First-principles data

* 6L-WS2 in the AbA-BcB-AbA-BcB-AbA-BcB configuration, sites labeled bottom to top, uppercase for anions and lowercase for cations: HSE06-D3(BJ) on r2SCAN+rVV10 geometries (remark: not checked against measurements) dipole potential step (upper vacuum relative to lower vacuum) -47.0 mV, vertical 2D polarization (up is positive) -0.416 pC/m